[MVS] La-Pt-Au-Al compound La2Pt3AuAl4 in P-4m2, neutral La self-interstitial (La_i), calculated in a cell of 40 atoms: near-Fermi-level density of states (DOS, window half-width ≈ 0.4 eV) = 0.503 states/eV per atom